When interstitial O near the interface of amorphous SiO2 on amorphous InGaZnO4 (0.4 Å into the amorphous InGaZnO4 from interface 2, bonded to 1 O + 1 Si at charge +1, bonded to 1 Si + 1 Zn at charge -2) is calculated with hybrid DFT (HSE06) (remark: one site in one model; the defect moves or rebonds away from this site; this method missed its lab check), the isotropic O-17 hyperfine coupling of the atom with the most spin (charge state -1) is -55.2 MHz.
We ran hybrid DFT (HSE06) on O vacancy decorated with 2 F atoms near the amorphous HfO<sub>2</sub>/amorphous In<sub>2</sub>O<sub>3</sub> interface (2.0 angstroms inside the HfO<sub>2</sub> (amorphous) from interface 1) (remark: one site in one model; this method missed its lab check) and found that its isotropic O-17 hyperfine coupling of the atom with the most spin (charge state +1) is -57.0 MHz.
When interstitial oxygen near the interface between amorphous Al<sub>2</sub>O<sub>3</sub> and the underlying amorphous InGa<sub>3</sub>Zn<sub>2</sub>O<sub>8</sub> (1.2 Å into the amorphous Al2O3 from interface 2, bonded to 1 Ga + 1 O + 1 Zn at charge +2, bonded to 2 Al + 1 Zn at charge -2) is calculated with hybrid DFT (HSE06) (remark: one site in one model; this method missed its lab check), the isotropic O-17 hyperfine coupling of the atom with the most spin (charge state -1) is -58.4 MHz.
We ran hybrid DFT (HSE06) on a Si-O• centre near the interface of SiO<sub>2</sub> on Si(001), model 2 (3.8 angstroms inside the SiO<sub>2</sub> (amorphous) from interface 2) (remark: one site in one model; this method missed its lab check) and found that its isotropic O-17 hyperfine coupling of the atom with the most spin (charge state 0) is -36.8 MHz.
We ran hybrid DFT (HSE06) on interstitial O near the interface of amorphous HfO2 on amorphous In3GaZn2O8 (2.8 Å into the amorphous HfO2 from interface 1, bonded to 3 Hf + 1 O at charge +2, bonded to 3 Hf at charge -2) (remark: one site in one model; the defect moves or rebonds away from this site; this method missed its lab check) and found that its isotropic O-17 hyperfine coupling of the atom with the most spin (charge state -1) is -53.3 MHz.